First-principles data

Pb3HfZr2S9 (P3m1) | LDA | hole conductivity effective mass (directional harmonic mean): 0.775 m_e
GeO₈Si₃ (Cmmm), +0.8% biaxial strain parallel to (001) | GGA-PBE | hole conductivity effective mass (directional harmonic mean): 1.310 m_e
ZrTiO₄ (zirconium titanate) (P-4m2), under an applied pressure of 4 GPa | mBJ (remark: doubtful) | hole conductivity effective mass (directional harmonic mean): 1.401 m_e
GeO₄Si (P2₁), +0.75% biaxial strain parallel to (001) | GGA-PBE | hole conductivity effective mass (directional harmonic mean): 2.774 m_e
CdS₅Zn₄ (P3m1), -2% biaxial strain parallel to (0001) | r²SCAN | hole conductivity effective mass (directional harmonic mean): 0.660 m_e | energy relative to the unstrained structure: 7.930 meV atom⁻¹ | average in-plane stress (σxx + σyy)/2 (tensile > 0): -2.976 GPa
GeO₆Si₂ (C222) | r2SCAN+rVV10 (remark: doubtful) | hole conductivity effective mass (directional harmonic mean): 2.933 m_e
Cs2AgBiCl6 double perovskite (Fm-3m), -3.6% biaxial strain in the (111) plane | GLLB-SC | hole conductivity effective mass (directional harmonic mean): 0.455 m_e
MgO₃Zn₂ (Cm) | GGA-PBE (remark: doubtful: the differences between the cells may be largely numerical noise or rounding) | hole conductivity effective mass (directional harmonic mean): 0.774 m_e
Hf₃N₈Si₃ (Pm) | GLLB-SC (remark: doubtful) | hole conductivity effective mass (directional harmonic mean): 2.073 m_e
GaInO₆Sc₂ (R3), +3% [1-100] uniaxial strain, lateral dimensions fixed | r²SCAN (remark: doubtful) | hole conductivity effective mass (directional harmonic mean): 2.049 m_e
NaLaGe2O6 (I-42m), on the lattice of NaLaSn2O6 | r²SCAN (remark: doubtful) | hole conductivity effective mass (directional harmonic mean): 1.474 m_e
Ga₂SSe (P6₃mc), -1.5% biaxial strain parallel to (0001) | r2SCAN+D3(BJ) | hole conductivity effective mass (directional harmonic mean): 0.418 m_e | energy relative to the unstrained structure: 5.067 meV atom⁻¹ | average in-plane stress (σxx + σyy)/2 (tensile > 0): -2.230 GPa
HfS₈Zr₃ (P1), -1.6% strain applied along the [100] axis | GGA-PBE | hole conductivity effective mass (directional harmonic mean): 0.446 m_e | energy relative to the unstrained structure: 1.374 meV atom⁻¹ | axial stress under uniaxial loading (tensile positive): -1.199 GPa
rutile ZnF2 (P42/mnm), +1.6% uniaxial strain along [100], other dimensions held | optB88-vdW (remark: doubtful) | hole conductivity effective mass (directional harmonic mean): 3.181 m_e
Hf₂O₆PbSr (Amm2) | GGA-PBEsol | hole conductivity effective mass (directional harmonic mean): 0.660 m_e
K2BiNbO6 (Fm-3m) | GGA-PBE (remark: doubtful) | hole conductivity effective mass (directional harmonic mean): 1.448 m_e
Cs3ZnBr5 (I4/mcm), -4.5% biaxial strain in the (001) plane, other dimensions held | LDA (remark: doubtful) | hole conductivity effective mass (directional harmonic mean): 1.855 m_e
LiNbO3-type zinc metatitanate, +1.5% strain applied along the [1-100] axis | GGA-PBE | hole conductivity effective mass (directional harmonic mean): 1.993 m_e | energy relative to the unstrained structure: 1.324 meV atom⁻¹ | axial stress under uniaxial loading (tensile positive): 2.750 GPa
Hf₂O₁₀Zr₃ (I4/mmm), +1.2% biaxial strain parallel to (001) | GGA-PBEsol | hole conductivity effective mass (directional harmonic mean): 0.698 m_e | energy relative to the unstrained structure: 5.625 meV atom⁻¹ | average in-plane stress (σxx + σyy)/2 (tensile > 0): 7.298 GPa
MgGeO3 (R32), +1.6% biaxial strain in the (11-20) plane, other dimensions held | r²SCAN (remark: doubtful) | hole conductivity effective mass (directional harmonic mean): 2.498 m_e
CdMg₆O₈Zn (P4/mmm), -1% strain applied along the [001] axis | GGA-PBE (remark: doubtful) | hole conductivity effective mass (directional harmonic mean): 0.658 m_e
Hf₃O₈Zr (P-4m2) | GGA-PBEsol (remark: doubtful) | hole conductivity effective mass (directional harmonic mean): 1.193 m_e
SSeSn, sheet | GGA-PBE | hole conductivity effective mass (directional harmonic mean): 0.384 m_e
ZrSi6C7 (R3m) | r2SCAN+rVV10 | hole conductivity effective mass (directional harmonic mean): 0.904 m_e